| formula | space group | system | theory | ion-clamped dielectric constant (Eg increased to the HSE06 value) | static dielectric constant with the band gap corrected to the HSE06 value |
|---|---|---|---|---|---|
| LiGaAl2As2Se2 | P-4m2 | carriers: holes | PBEsol, with the gap widened to HSE06's | 6.4 | 8.9 |